r2SCAN+rVV10 predicts that the etch step (*GeH)(*Si)2SiH + F2(g) → (*Si)2SiHF + *GeHF (F2 breaking the Si-Ge dimer bond) on Si0.5Ge0.5(100)-(2×1), with one H on each dimer atom (at the Si that starts bonded to H at 1.49, Si at 2.35, Si at 2.36 and Ge at 2.46 Å, whose 2.46 Å bond breaks, 1.22 nm² cell) (remark: one random arrangement of the alloy) has a zero-point energy difference, product minus isolated reactants of 0.08 eV.
r2SCAN+rVV10 predicts that the reaction CH3* + H* → CH2* + H2(g) (elimination from an adsorbed fragment; the group's H leaves with the other site's H) at two neighbouring atoms of a step's edge (C-CH3 and C-H) on otherwise H-terminated 4H-SiC(0001) with bilayer steps (2.62 nm² slab cell) has a zero-point energy correction to the reaction energy to the separated products of -0.36 eV.
r2SCAN+rVV10 gives the reaction Sb (adatom) + Si (top layer) → Sb (top layer) + Si (adatom) (an adatom's exchange into the top layer) on biaxially strained (+3.0%) clean Si(001)-(2×1) (2.51 nm² slab cell) (remark: a bare dimer is flat rather than buckled in some state; a structure isn't fully relaxed; its electronic state is in doubt; on this stretched face a flat dimer may be lower) a change in zero-point energy on reaction of -0.01 eV.
r2SCAN+rVV10 gives the ligand transfer O* + CF4 → O-CF3* + F*, which hands F to a top Y atom (originally bonded to 5 O) on clean bixbyite Y2O3(111) (lateral cell area of 1.94 nm²) (remark: the ligand ends on another atom) a difference in zero-point vibrational energy between the product and the separated reactants of 0.00 eV.